Relaxed structures from a DFT study of Ir(C2H4)2Cp adsorbed on Ir(211) precovered with 5.5 H per nm²

They can include metastable forms and reference structures, such as a clean host or a free molecule. Learned potentials proposed many of the starting structures, and made any amorphous part.

A slab (C9H23Ir121), relaxed in rev-vdW-DF2 with the first 60 atoms held:
153
Lattice="13.643 0 0 -2.7286 13.3674 0 0 0 27.5" pbc="T T F"
Ir 6.822 0 6
Ir -0.273 1.337 6
Ir 6.276 2.674 6
Ir -0.819 4.01 6
Ir 5.73 5.347 6
Ir -1.364 6.684 6
Ir 5.184 8.02 6
Ir -1.91 9.357 6
Ir 4.639 10.694 6
Ir -2.456 12.031 6
Ir 2.183 0.446 6.788
Ir 8.732 1.782 6.788
Ir 1.637 3.119 6.788
Ir 8.186 4.456 6.788
Ir 1.091 5.792 6.788
Ir 7.64 7.129 6.788
Ir 0.546 8.466 6.788
Ir 7.094 9.803 6.788
Ir 0 11.139 6.788
Ir 6.549 12.476 6.788
Ir 11.187 0.891 7.575
Ir 4.093 2.228 7.575
Ir 10.642 3.565 7.575
Ir 3.547 4.901 7.575
Ir 10.096 6.238 7.575
Ir 3.002 7.575 7.575
Ir 9.55 8.912 7.575
Ir 2.456 10.248 7.575
Ir 9.004 11.585 7.575
Ir 1.91 12.922 7.575
Ir 0 0 8.363
Ir 6.549 1.337 8.363
Ir -0.546 2.674 8.363
Ir 6.003 4.01 8.363
Ir -1.091 5.347 8.363
Ir 5.457 6.684 8.363
Ir -1.637 8.02 8.363
Ir 4.912 9.357 8.363
Ir -2.183 10.694 8.363
Ir 4.366 12.031 8.363
Ir 9.004 0.446 9.151
Ir 1.91 1.782 9.151
Ir 8.459 3.119 9.151
Ir 1.364 4.456 9.151
Ir 7.913 5.792 9.151
Ir 0.819 7.129 9.151
Ir 7.367 8.466 9.151
Ir 0.273 9.803 9.151
Ir 6.822 11.139 9.151
Ir -0.273 12.476 9.151
Ir 4.366 0.891 9.938
Ir 10.914 2.228 9.938
Ir 3.82 3.565 9.938
Ir 10.369 4.901 9.938
Ir 3.274 6.238 9.938
Ir 9.823 7.575 9.938
Ir 2.729 8.912 9.938
Ir 9.277 10.248 9.938
Ir 2.183 11.585 9.938
Ir 8.732 12.922 9.938
Ir 13.339 1.331 10.723
Ir 6.248 2.663 10.705
Ir 12.803 4.006 10.712
Ir 5.699 5.347 10.7
Ir 12.242 6.678 10.72
Ir 5.15 8.015 10.714
Ir 11.703 9.352 10.716
Ir 4.607 10.687 10.707
Ir 11.16 12.028 10.718
Ir 4.068 13.351 10.692
Ir 2.145 0.444 11.475
Ir 8.705 1.776 11.461
Ir 1.603 3.114 11.475
Ir 8.153 4.448 11.464
Ir 1.051 5.782 11.479
Ir 7.606 7.12 11.466
Ir 0.501 8.456 11.474
Ir 7.053 9.796 11.464
Ir -0.036 11.135 11.461
Ir 6.522 12.474 11.455
Ir 11.196 0.908 12.309
Ir 4.103 2.227 12.255
Ir 10.64 3.559 12.304
Ir 3.552 4.897 12.282
Ir 10.104 6.222 12.311
Ir 2.995 7.575 12.273
Ir 9.555 8.914 12.268
Ir 2.451 10.261 12.29
Ir 9.015 11.591 12.268
Ir 1.914 12.929 12.279
Ir 6.543 1.313 13.09
Ir -0.51 2.682 13.134
Ir 5.987 4.009 13.09
Ir -1.066 5.339 13.129
Ir 5.483 6.68 13.135
Ir 4.928 9.366 13.126
Ir -2.179 10.703 13.117
Ir 4.378 12.033 13.105
Ir 0.054 0.023 13.172
Ir -1.612 8.029 13.16
Ir 8.385 3.099 13.743
Ir 8.984 0.389 13.767
Ir 1.977 1.806 13.81
Ir 1.395 4.45 13.805
Ir 7.881 5.825 13.777
Ir 0.808 7.129 13.786
Ir 7.343 8.473 13.776
Ir 0.243 9.814 13.782
Ir 6.791 11.133 13.775
Ir -0.277 12.466 13.788
Ir 3.186 6.226 14.537
Ir 9.71 7.586 14.545
Ir 9.169 10.232 14.546
Ir 2.111 11.578 14.542
Ir 8.635 12.872 14.543
Ir 4.353 0.866 14.573
Ir 10.727 2.177 14.637
Ir 3.823 3.559 14.612
Ir 10.179 4.867 14.634
Ir 2.634 8.902 14.579
H 13.073 0.016 14.833
H 12.52 2.522 14.762
H 11.961 5.255 14.762
H 4.941 6.506 14.828
H 11.477 7.794 14.832
H 4.382 9.227 14.809
Ir 6.476 2.695 15.442
H 3.074 7.607 15.723
H 9.772 8.988 15.683
H 2.617 10.249 15.707
H 9.24 11.606 15.686
H 7.239 0.351 16.383
C 5.083 0.29 16.463
C 9.528 2.127 16.5
C 9.044 4.45 16.492
C 8.352 3.094 16.567
H 2.447 12.535 16.559
C 6.389 0.979 16.693
C 10.757 2.838 16.726
C 4.11 3.894 16.694
C 10.455 4.291 16.724
H 9.395 1.095 16.824
H 8.505 5.345 16.807
H 6.043 4.846 16.907
H 3.641 4.867 16.925
C 5.574 3.85 16.977
H 4.269 0.592 17.143
H 11.628 2.427 17.237
H 3.54 3.088 17.181
H 11.088 5.017 17.236
H 7.948 3.015 17.596
H 6.523 1.304 17.74
H 5.82 3.389 17.949
